When PtTi₃Si₄ in No. 6 (-1% uniaxial deformation along [001]) is calculated with GGA-PBEsol, the lattice parameter a is 4.938 Å, the b-axis lattice constant is 3.731 Å, the c-axis lattice parameter is 6.266 Å, the ρ_calc is 6.490 g/cc, the mean nearest-neighbour distance is 2.467 Å and the shortest Ti–neighbor distance in the first coordination shell is 2.494 Å.
When Pd₃CoSi₄ in No. 6 (under 8 GPa pressure) is calculated with GGA-PBE, the lattice parameter a is 5.466 Å, the b-axis lattice constant is 3.291 Å, the c-axis lattice parameter is 6.032 Å, the ρ_calc is 7.509 g/cc and the mean nearest-neighbour distance is 2.350 Å.